DFT results

We ran transition-state theory on HSE06-D3(BJ)//r2SCAN+rVV10 on the reaction Si2H6(g) → Si2H5* + H* (dissociative adsorption) at two top atoms that surface each other across a trough (bare Si and bare Si) on otherwise H-covered Si(110) (1.25 nm² cell) (remark: r2SCAN+rVV10 missed its lab check on barriers; a barrierless path may exist) and found that its log10(k/s⁻¹) from the adsorbed state at 1000 °C is 11.5.